Computed values

Compound, Symmetry, System, Functional, Remark, Result
"CuAl2(211) (I4/mcm) on an AlPO4(10-10) (P3_121) substrate, lattice match 2", -, -, r2SCAN+rVV10 with HSE06 band edges, this method failed a lab check: a barrier's change between two metals on one substrate, electron barrier height 0.809 eV; hole barrier height 7.03 eV
Co(0001) (P6_3/mmc) on a GaP(111)B (F-43m) substrate, -, -, r2SCAN+rVV10 with HSE06 band edges, this method failed a lab check: a barrier's change between two metals on one substrate, electron barrier height 1.27 eV; hole barrier height 0.945 eV
Bi2TeO6(110) (Cmce)/MgAl2Se4(0001) (R-3m) interface, -, -, r2SCAN+rVV10 with HSE06 band edges, -, VBM of Bi2TeO6 relative to MgAl2Se4 -1.53 eV; CBM of Bi2TeO6 relative to MgAl2Se4 -0.523 eV
ZrSiO4(100) (I4_1/amd)/CaF2(111) (Fm-3m), -, -, r2SCAN+rVV10, -, work per unit area to separate the interface into two free surfaces 0.972 J m⁻²; shortest nearest-neighbor distance across the interface 2.06 angstrom; dipole potential step across the interface 0.822 eV
"KMgF3(110) (Pm-3m)/LaAlO3(10-14) (R-3c), lattice match 2", -, -, r2SCAN+rVV10, -, work per unit area to separate the interface into two free surfaces 2.56 J m⁻²; shortest nearest-neighbor distance across the interface 1.91 angstrom; dipole potential step across the interface 0.0196 eV
W(110) bonded to ZrO2(110) (polar orthorhombic hafnia structure), -, -, r2SCAN+rVV10 with HSE06 band edges, -, electron barrier height 1.73 eV
Cd1 Hg3 O16 Pb1 Sn3 Zn4, P2, (001)-oriented surface, DFT-r2SCAN, may be polar, surface energy γ 0.9 J m⁻²
GaAs0.375Sb0.625/AlAs heterostructure on a (001) In0.175Ga0.825As substrate, -, -, HSE06+SOC, -, CBM of AlAs relative to GaAs0.375Sb0.625 -0.107 eV; VBM of GaAs0.375Sb0.625 relative to AlAs 1.28 eV; calculated band gap of GaAs0.375Sb0.625 0.728 eV; calculated band gap of AlAs 1.90 eV